Calculations on the etch step (*O)2SiCl2 + HCl(g) + H2O(g) → (*O)SiCl3 + *OH + H2O(g) (HCl breaking the Si-O back bond, with H2O as the proton's relay; once the site has reacted with 1 HCl) on OH-functionalized amorphous SiO2 at 4.1 OH/nm² (at the Si atom initially bonded to two O (1.60, 1.61 Å) and two Cl (2.02, 2.04 Å), 1.61 Å bond cleaved, 1.45 nm² surface cell) with r²SCAN+rVV10 (remark: this method missed its lab check on barriers; a proton is already shared or passed in the adsorbed state; one patch of a glass that a learned potential made; one site of one small amorphous model; the surface is metastable, as it has a lower form) yield an activation barrier (from the adsorbed state) of 0.96 eV and an overall barrier (largest rise from any state to a later one, desorption included) of 1.13 eV.